Simulation summary

r²SCAN+rVV10 predicts that glassy In24.8Zn8.9W5O61.2 (remark: a learned potential made the glass; this method failed its lab check; its conductivities tend to be low) has a thermal conductivity (Allen-Feldman, 300 K) of 0.731 W m⁻¹ K⁻¹ and a coefficient of thermal diffusivity at 300 K of 0.294 mm²/s. HSE06 predicts that glassy Al–Si–O–N (24.5 at.% Al, 13.8 at.% Si, 56.1 at.% O and 5.5 at.% N) (remark: a learned potential made the glass) has a theoretical bandgap with tail states of 4.880 eV. r²SCAN+rVV10 predicts that glassy Hf14.3Si8.1Zr7.8Al3.7O66 (remark: a learned potential made the glass; this method failed its lab check; its conductivities tend to be low) has an AF thermal conductivity at 100 K of 0.371 W m⁻¹ K⁻¹, an AF thermal conductivity at 150 K of 0.517 W m⁻¹ K⁻¹, an AF thermal conductivity at 200 K of 0.626 W m⁻¹ K⁻¹, an AF thermal conductivity at 250 K of 0.706 W m⁻¹ K⁻¹, an AF thermal conductivity at 400 K of 0.841 W m⁻¹ K⁻¹ and an AF thermal conductivity at 500 K of 0.886 W m⁻¹ K⁻¹. r²SCAN+rVV10 predicts that amorphous Si94Y6 oxynitride with 48% N (remark: a learned potential made the glass; this method failed its lab check; its conductivities tend to be low) has an AF thermal conductivity at 100 K of 0.422 W m⁻¹ K⁻¹, an AF thermal conductivity at 150 K of 0.649 W m⁻¹ K⁻¹, an AF thermal conductivity at 200 K of 0.820 W m⁻¹ K⁻¹, an AF thermal conductivity at 250 K of 0.950 W m⁻¹ K⁻¹, an AF thermal conductivity at 400 K of 1.18 W m⁻¹ K⁻¹ and an AF thermal conductivity at 500 K of 1.27 W m⁻¹ K⁻¹.